Simulation summary

crystal & system & functional & remark & net Bader charge on the adsorbate [e] & work function change on adsorption [eV] & highest harmonic wavenumber of the adsorbate [cm-1] \\
\hline
CH$_3$ on Co/Si-terminated CoSi(100) + 3.2 Me-amd/nm² precoverage & 1.56 nm² cell, Me-amd: N,N'-dimethylacetamidinate & rev-vdW-DF2 & the layer has a lower arrangement that the search missed & -0.68 & -0.03 & 3100 \\